At the HSE06 level, ZnMg$_3$O$_4$ in P4/mmm, no. 123 shows a calculated min. direct gap of 4.987 eV. According to PBE0+D3(BJ)-ATM, the (11-20) surface of ScCdInO4 in R3m (5.1 Å film) has a calculated min. direct gap of 3.710 eV. According to PBE+D3(BJ), WSTe in R3m, no. 160 has a calculated min. direct gap of 1.417 eV. At the r2SCAN level, a CdSb$_2$(100) slab in Pna2$_1$, no. 33 (22.7 Å slab) shows a calculated min. direct gap of 1.031 eV.